First-principles data

| Crystal | Space group | System | Theory | Result | observed |
|---|---|---|---|---|---|
| Ga<sub>3</sub>Na<sub>3</sub>Se<sub>8</sub>Si | P-1 | - | HSE06 hybrid DFT | computed band gap 2.72 eV | - |
| SeO<sub>2</sub> (selenium(IV) oxide) | P4<sub>2</sub>/mbc | - | r²SCAN+rVV10 | calculated density 4.24 g cm⁻³; ΔE vs. competing phases -198 meV per atom; cohesive energy (E<sub>coh</sub>) 3.55 eV atom⁻¹ | density = 4.161 g/cm³ (downeyite, X-ray) |
| F<sub>5</sub>KSb | P1 | - | r²SCAN+rVV10 | computed band gap 3.78 eV | - |
| Ru<sub>6</sub>SiW | P-6m2 | - | r2SCAN meta-GGA | heat of formation -0.04 eV atom⁻¹ | - |
| IPS<sub>2</sub>Zn<sub>4</sub> | I-42m | (211) surface plane | r2SCAN meta-GGA | surface energy γ 0.46 J m-2 | - |
| ZnReSbO7 | P-3 | - | r²SCAN+rVV10 | heat of formation -1.67 eV atom⁻¹ | - |
| Y3Pt8Ga3 | Pm-3m | - | r2SCAN meta-GGA | calculated density 12.70 g cm⁻³; ΔE vs. competing phases 276 meV per atom; cohesive energy (E<sub>coh</sub>) 5.54 eV atom⁻¹; N(E<sub>F</sub>) 0.50 per eV per atom | - |
| O<sub>4</sub>TiV | C2/m | - | r²SCAN+U | mean atomic volume 11.7 Å^3/atom | - |
| Al<sub>2</sub>Cu<sub>3</sub>Ga<sub>3</sub>H<sub>6</sub>N<sub>2</sub>Se<sub>9</sub> | C2 | - | rev-vdW-DF2 | calculated density 4.35 g cm⁻³; ΔE vs. competing phases -14 meV per atom | - |
| In<sub>2</sub>Se<sub>3</sub> (diindium triselenide) | R3m | - | r2SCAN meta-GGA | G-modulus 13 GPa; Young's modulus (Y) 33 GPa | - |
| Se<sub>2</sub>SnSr | R-3m | (10-11) surface plane | r²SCAN+rVV10 | surface energy γ 0.46 J m-2 | - |
| AlC<sub>2</sub>NSi<sub>2</sub> | Cmc2<sub>1</sub> | (310) surface plane | r²SCAN+rVV10 | ionization energy 5.50 eV | - |
| CaB4O7 | Pmn21 | - | G0W0 from r²SCAN | computed difference between the direct and fundamental G0W0 band gaps without excitonic effects 0.38 eV | - |
| N<sub>3</sub>Nb<sub>2</sub>Ta | P-6m2 | temperature: 300, doping: 20 | r2SCAN meta-GGA | complexity factor N<sub>v</sub>*K* at an electron doping level of 10²⁰ cm⁻³ and T = 300 K 1.7; N<sub>v</sub>*K* for holes (p = 10²⁰ cm⁻³, T = 300 K) 4.4; two-signed thermoelectric power at room temperature 0.0 μV/K | - |
| Ru<sub>4</sub>Si<sub>3</sub>Zn<sub>2</sub> | R-3m | - | r2SCAN meta-GGA | computed band gap 0.00 eV | - |
| CdSnAs2 | Pbam | - | DFT (PBEsol) | heat of formation -0.03 eV atom⁻¹ | CdSnAs2 (I-42d): formation enthalpy = -60.7 kJ/mol |